CuIrS2 (P1) was studied in r2SCAN meta-GGA, where its E_f equals -0.34 eV atom⁻¹.
BeN6O14 (Fdd2) was studied in r2SCAN+rVV10, where its E_f equals -0.46 eV atom⁻¹.
the strontium palladium antimonide SrPd4Sb12 (Im-3) was studied in r2SCAN+rVV10, where its E_f equals -0.34 eV atom⁻¹.
the nickel arsenide NiAs (P-6m2) was studied in r2SCAN meta-GGA, where its E_f equals -0.22 eV atom⁻¹. When NiAs (P63/mmc) is measured, the formation enthalpy is -73.291 kJ/mol, or -0.37981 eV/atom (single crystal, 298.15 K).
Within r2SCAN+rVV10, the potassium holmium yttrium selenide K3HoY2Se6 (C2/m) is found to have an E_f of -2.06 eV atom⁻¹.
intermetallic Zr2AuGa2 (C2/m) was studied in r2SCAN meta-GGA, where its E_f equals -0.67 eV atom⁻¹.
KCr2Cl6 (P-31m) was studied in r2SCAN+U+rVV10, where its E_f equals -1.56 eV atom⁻¹.
the palladium selenide Pd2Se3 (C2/m) was studied in r2SCAN meta-GGA, where its E_f equals -0.28 eV atom⁻¹.
Nb5MoSb2 (P-4m2) was studied in r2SCAN meta-GGA, where its E_f equals -0.32 eV atom⁻¹.
intermetallic WFe5Pt6 (Cmmm) was studied in r2SCAN meta-GGA, where its E_f equals -0.30 eV atom⁻¹.
intermetallic Ba3Sr6Zn (P-3m1) was studied in r2SCAN meta-GGA, where its E_f equals -0.02 eV atom⁻¹.
Within r2SCAN+U, Cu3Sc2(SeO3)6 (P2_1/c) is found to have an E_f of -1.44 eV atom⁻¹.
PS3F (Pc) was studied in r2SCAN+rVV10, where its E_f equals -0.73 eV atom⁻¹.
C16H28O2S2Si4 (P-1) was studied in r2SCAN+rVV10, where its E_f equals -0.30 eV atom⁻¹.
Within r2SCAN+U, the lithium cerium plutonium chloride Li2CePuCl8 (P2/m) is found to have an E_f of -2.33 eV atom⁻¹.
MnIn2SnO6 (R3) was studied in r2SCAN+U, where its E_f equals -1.94 eV atom⁻¹.